Computed values

We ran HSE06@PBE on the point defect Li_Na^× in ordered Na0.5Li0.5NbO3 [R3] (40-atom supercell) and found that its calculated widest gap near the Fermi level is 5.196 eV and its calculated gap between filled and empty levels is 5.196 eV.
We ran PBEsol on the (11-20) BrCo2P surface [P-6m2] (4.8 Å thick) and found that its net moment is 0.3 μB per atom.